Simulation summary

According to r2SCAN on r2SCAN+rVV10 geometries, reacted iPrOH (split into C3H7O (on Si) and H (on O)) on dried a-SiO2 slab with a free OH coverage of 1.4 nm⁻² and strained Si exposed at the surface (surface coverage 0.69 nm⁻²) (remark: one small patch, and a learned potential made the glass; the surface is metastable, as it has a lower form; other products may be lower) has a change in the vacuum energy level from the adsorbate-free to the adsorbate-covered surface of -0.58 eV.